DFT results

| formula | space group | case | functional | remark | result |
|---|---|---|---|---|---|
| IGZO (InGaZnO4) | P2/m, monoclinic | point defect S_O, Ga and Zn ordered in rows, charge +3, spin 1/2, on the O site with 3 In and 1 Zn at a mean 2.12 Å, about C1 symmetry, nucleus: O with 2 Zn at 1.85 to 1.97 Å and 1 Ga at 1.86 Å, 3.37 Å from the atom with the most spin | HSE06 | this charge is never the stable one | smallest-magnitude principal value of the ¹⁷O hyperfine tensor -4.85 MHz; intermediate-magnitude principal value of the ¹⁷O hyperfine tensor -4.93 MHz; ¹⁷O A-tensor eigenvalue of largest magnitude -23.2 MHz; core contribution to the ¹⁷O Fermi contact term 5.06 MHz |
| all-amorphous HfO2-on-SiO2 stack | - | Hf atom (bonded to 5 O at 1.94 to 2.24 Å and 1 Si at 2.86 Å; 2.0 Å from the defect's centre; 1.2 Å into the amorphous HfO2 from the interface) at an O vacancy (charge 0; 0.3 Å into the amorphous HfO2 from the interface) in a stack | r²SCAN ΔSCF on HSE06 geometries | atoms' shifts narrowly missed their lab check; one small model of the interface; the frozen core made Hf's shifts 21% too large in test molecules | defect-induced shift in the Hf 4f binding energy of the same atom -0.16 eV |
| polar orthorhombic (Pca21) Hf0.5Zr0.5O2 with Y on 6.25% of the cation sites and Ta on 6.25% of the cation sites | - | stress-free, one quasi-random Hf14Zr14Y2Ta2O64 cell | HSE06 | - | one third of the trace of the static dielectric tensor at fixed strain 23.3; static dielectric constant for E ∥ a (long axis), clamped cell 20.2; strain-clamped static dielectric constant εbb 25.5; static dielectric tensor component ε33 at fixed strain, with 3 along the polar axis c 24.3 |
| gaseous Ge(O)H2⁻ | - | doublet, anion of: dihydridooxogermanium | ωB97X-D3(BJ) | - | ZPVE 0.408 eV |
| interstitial C at the asymmetric 86° grain boundary (8 -9 1 5)/(4 -3 -1 -15) in hcp Ru | - | site ranked 8 of 84 from the most stable by a learned potential, 0.97 solute atoms per nm² | RPBE | not checked against measurements | E_seg relative to the most stable site in bulk Ru (negative if bound) -0.97 eV |
| aqueous oxidation of the Si-H bond of Si(NH2)3-H (a cluster model of hydrogen-rich nitride or polysilazane) by HO2⁻ | - | explicit solvation by 3 extra waters, 1 molar etchant, oxidation in more than one elementary step | ωB97M-V/C-PCM//B3LYP-D4 | this method missed its lab check | relative Gibbs energy of the pre-reactive complex (25 °C, separated reactants as zero) 26.8 kJ mol⁻¹; G(TS1) − G(separated reactants) for Si–O formation at 25 °C 40.1 kJ mol⁻¹; free energy of the adduct intermediate relative to the isolated reactants at 25 °C 22.3 kJ mol⁻¹; Gibbs free energy of the product complex relative to the separated reactants at 25 °C -430.3 kJ mol⁻¹ |
| MoF3(a) → MoF2(a) + F(a) on the Si-terminated (110) face of Mo5Si3 | - | - | harmonic transition-state theory on RPBE//rev-vdW-DF2 | - | log10(k1/s⁻¹), forward step, T = 200 °C 11.3; log10(k1/s⁻¹), forward step, T = 300 °C 11.6; log10(k1/s⁻¹), forward step, T = 400 °C 11.8; log10 of the site-normalized backward rate constant in s⁻¹ at unit coverages, 300 °C 6.2 |
| nitrided SiO2/Si(001) | - | O atom (bonded to 2 Si at 1.63 to 1.64 Å with an angle of 152°; 1.6 Å from the defect's centre; 5.5 Å into the amorphous SiO2 from the interface) at a Si dangling bond (backed by three O) (charge 0; spin moment 1 μB; 5.9 Å into the amorphous SiO2 from the interface) in a stack | HSE06 | one small model of the interface | O IAO charge (ground state) -0.90 e |
| O_Ni in the outermost plane of δ-Ni2Si(100) (Ni termination) | - | cell edges b₀ < a₀ < c₀, O sits off the site in the optimized structure | RPBE on rescaled rev-vdW-DF2 geometries | the same calculation in rev-vdW-DF2 missed its lab check on pure metals | segregation energy relative to the equivalent site 4.4 Å below the surface (negative if this site is favored) -2.16 eV |
| interstitial Cu in amorphous La2Hf2O7 | - | charge state -1, averaged over the lowest-energy site in each cell | r2SCAN | this method missed its lab check; a learned potential made the glass | nearest-neighbor distance of Cu 2.12 Å |
| dissociative electron capture by gaseous IrCl(CO)3 to form the IrCl(CO)2⁻ anion and neutral CO | - | - | r²SCAN-D4//ωB97X-D3(BJ) | not checked against measurements | thermodynamic threshold energy at 0 K -0.60 eV |
| α-Al2O3 | R-3c | P on O's site, neutral, 1 unpaired electron, 1e20 defects/cm³, averaged over directions | HSE06 (partly with r²SCAN force constants) + T-matrix and Boltzmann transport | the same calculation in r2SCAN missed its lab check; leaves out scattering by the defect's spin or reorientation | relative decrease in lattice thermal conductivity κL at 300 K 25 %; increase in thermal resistivity at 300 K 8.7 m K/kW |
| wurtzite GaN | P63mc | interstitial H, net spin 1 μB at charge 0 and 0 μB at charge -1 | HSE06 | one charge is never the lowest (negative U); such energies were too low in their lab check | vertical luminescence energy for conduction-band electron capture, initial defect charge 0 0.14 eV; vertical defect-to-conduction-band transition energy, initial charge -1 2.08 eV; Eem^vert (h⁺ capture, initial q = -1) 1.13 eV; Franck-Condon photoionization energy for hole release from charge 0 3.07 eV |
| the gas-phase dissociation SiHCl2Br⁻ → SiHClBr + Cl⁻ | - | - | ωB97M-V//ωB97X-D3(BJ) | not checked against measurements | ΔE of dissociation at 0 K 1.78 eV |
| amorphous 2:1:1 indium-gallium-zinc oxide | - | O atom (bonded to 2 In and 1 Ga at 1.84 to 2.15 Å), non-defective cell, melt-quench realization 6 | r²SCAN with semicore states | such values missed their lab check; a learned potential made the glass | C_Q(¹⁷O) 4.02 MHz |
| gas-phase reaction BiCl2I → BiCl2 + I | - | - | ωB97M-V//PBE0-D3(BJ) | not checked against measurements | enthalpy of bond dissociation at 298 K 175.4 kJ mol⁻¹; reaction Gibbs free energy at 298 K and 1 bar 138 kJ mol⁻¹; reaction Gibbs free energy at 500 K and 1 bar 112 kJ mol⁻¹; reaction Gibbs free energy at 700 K and 1 bar 85 kJ mol⁻¹ |
| beta′-AgZn | Pm-3m | (001) top surface, current in that plane and perpendicular to [100], single crystal with fully diffuse surfaces | r²SCAN + a Boltzmann size-effect model | not checked against measurements; its bulk resistivity comes from a calculation that missed its lab check | ρ_film (5 nm, 295 K) 13.3 μΩ-cm; ρ_film (10 nm, 295 K) 9.43 μΩ-cm; ρ_film (20 nm, 295 K) 7.36 μΩ-cm |
| α-cristobalite SiO2(101) surface with 4.9 single silanol groups per nm² | - | band of the antisymmetric deformation of CH3 bonded to C (mixed with the scissor of CH2 bonded to C and N; antisymmetric deformation of CH3 bonded to N; 8 modes per cell) at the reacting site after the step O-H* + Hf(NEtMe)4 → O-Hf(NEtMe)3* + HNEtMe, 1.6 nm² surface cell | rev-vdW-DF2 | such values missed their lab check in r2SCAN+rVV10; the product may have lower forms | intensity-weighted ⟨ν̃_harm⟩ 1436 1/cm |
| e + GeCl4(pyridine) → GeCl4⁻ + pyridine (dissociative attachment, gas phase) | - | py: pyridine | r²SCAN-D4//ωB97X-D3(BJ) | not checked against measurements | thermodynamic threshold energy at 0 K -1.89 eV |
| isolated neutral Fe–Xe diatomic system | - | lowest-energy state found, with respect to the isolated atoms | scalar-relativistic ωB97M-V | not checked against measurements | pair potential V(r) at r = 2.2 Å 1.880 eV; pair potential V(r) at r = 2.4 Å 1.111 eV; pair potential V(r) at r = 2.6 Å 0.744 eV; pair potential V(r) at r = 2.8 Å 0.491 eV; pair potential V(r) at r = 3 Å 0.308 eV; pair potential V(r) at r = 3.25 Å 0.151 eV |
| Ge–F cleavage reaction of Ge(OH)3-F with OH⁻ in water | - | 3 added explicit waters, c(etchant) = 1 mol/L, associative path instead of the lowest path located | ωB97M-V/SMD//B3LYP-D4 | this method missed its lab check | Gibbs free energy barrier at 25 °C (largest rise from the reactants or any preceding minimum) 25.7 kJ mol⁻¹ |
| carbon (C) | Fd-3m, cubic | point defect H_C, q = +1, H relaxed off-site, no electron–phonon scattering, defect density 1e20 cm⁻³ | r²SCAN + T-matrix and Boltzmann transport | this method missed its lab check on dopants that give free carriers | lattice thermal conductivity at 300 K with defect scattering from the mass difference only 1660 W/m-K; LTC at 300 K with the defect modelled solely by changes in interatomic force constants 609 W/m-K |
| second transition state in the aqueous cleavage of the Si-N bond of Si(OH)3-NH2 (a cluster model of silicon nitride) by water | - | no further explicit waters, etchant at 1 mol/L, associative path; at this point: Si-N breaks | B3LYP-D4/C-PCM | - | length of the Si–N bond to the leaving group 2.643 Å; magnitude of the unstable-mode frequency 148 1/cm |
| trimolybdenum silicide (Mo3Si) | Pm-3n, cubic | freestanding 0.78 nm thick membrane with (110) surface orientation, made, 9 atomic layers, Si-terminated on both sides, T = 300 K, transport along [1-10] | PBEsol + non-self-consistent spin-orbit coupling on rescaled r²SCAN geometries | not checked against measurements | ballistic conductance per unit width 4.95 G₀/nm; ballistic electrical conductance divided by cross-section area 0.496 ×10¹⁵ S/m²; Sharvin conductance per unit area relative to the bulk value 0.651; fraction of bulk conductivity at the same constant scattering time 0.400 |
| β-silicon nitride | - | H_i–Si_N center, charge -1, spin 1/2, on the N site with 3 Si at a mean 1.74 Å, about C1 symmetry, nucleus: Si with 1 H at 1.57 Å and 3 Si at 2.14 to 2.22 Å, part of the defect and with the most spin | r²SCAN on HSE06 geometries | this charge is never the stable one; the isotropic part lacks core polarization | isotropic hyperfine interaction with the ²⁹Si nucleus -474 MHz; ²⁹Si anisotropic HFCC A_aniso (A∥ = A_iso + 2A_aniso) 14.5 MHz |
| gas-phase formation of Mo(SiH3)F4 and SiH3F from MoF5 and Si2H6 by silylation | - | - | PW6B95-D3(BJ)//ωB97X-D3(BJ) | not checked against measurements | ΔHr(T = 298 K) -62.4 kJ mol⁻¹ |
| freestanding ZrO2 membrane with (100) faces and 6 cation layers, derived from the polar oIII polymorph (Pca2_1) | - | polar axis c, 1×2 cell, bare, doped with 1 Ti for Zr per 51 Å² cell, dopants in the outermost cation layer | PBEsol on r²SCAN+rVV10 geometries | not checked against measurements | E_sol (from rutile TiO2, releasing m-ZrO2) -0.747 eV per Ti; change in vacuum-level offset upon doping (face nearer the dopants minus far face) 0.77 eV |
| amorphous In-Ga-Zn oxide (In:Ga:Zn = 2:3:1) | - | O atom (bonded to 1 In and 2 Ga; 2.84 Å from the defect) at interstitial H (charge -1; as H on metal; nearest metals Ga at 1.8 Å, In at 2.0 Å, Ga at 2.8 Å, Ga at 3.0 Å and Ga at 3.2 Å) | HSE06 on r²SCAN geometries | such values missed their lab check; a learned potential made the glass; usually not the lowest form at this charge | C_Q(¹⁷O) 4.93 MHz |
| gas-phase reaction Hf(CH3O)3Cp + B(OH)(OSiH3)2 → Hf(OB(OSiH3)2)(CH3O)3 + CpH | - | second reactant: a molecular model of boron's hydroxyl; surface modeled: silica | transition-state theory with Eckart tunneling on PW6B95-D3(BJ)//ωB97X-D3(BJ) | not checked against measurements; another of the model's groups binds in the highest saddle, which may lie too low; part of the path wasn't followed, so the barrier may be higher | log10 of the bimolecular rate constant in cm³/(molecule·s) at 100 °C (high-pressure limit) -23.6; log10 of the bimolecular rate constant in cm³/(molecule·s) at 200 °C (high-pressure limit) -22.3; log10 of the bimolecular rate constant in cm³/(molecule·s) at 300 °C (high-pressure limit) -21.3; log10 of the bimolecular rate constant in cm³/(molecule·s) at 400 °C (high-pressure limit) -20.6 |
| amorphous 3:2:1 indium-gallium-zinc oxide | - | Ga atom (bonded to 4 O; 3.41 Å from the defect) at an O vacancy (charge 0; the missing O was bonded to 2 In and 1 Ga; nearest metals In at 1.8 Å, In at 2.3 Å, Ga at 2.6 Å, Ga at 3.0 Å and Ga at 3.3 Å) | HSE06 on r²SCAN geometries | such values missed their lab check; a learned potential made the glass; it may ionize in a larger cell; the sign means little, as η is near 1 | C_Q (e²qQ/h) of ⁷¹Ga -9.4 MHz |
| SiClN(CH3)2 adsorbed on Si-terminated hexagonal MoSi2(10-11) | - | - | r²SCAN+rVV10//rev-vdW-DF2 | the same calculation in rev-vdW-DF2 missed its lab check | formation energy w.r.t. CH4(g), NH3(g), SiH4(g), HCl(g) and H2(g) -0.78 eV |
| BO* → B* + O* on Mo(321) | - | - | harmonic transition-state theory on optB88-vdW//rev-vdW-DF2 | the same calculation in rev-vdW-DF2 missed its lab check on barriers | log10(k1/s⁻¹), forward step, T = 200 °C 3.3; log10(k1/s⁻¹), forward step, T = 300 °C 5.0; log10(k1/s⁻¹), forward step, T = 400 °C 6.1; log10 of the site-normalized backward rate constant in s⁻¹ at unit coverages, 300 °C 5.9 |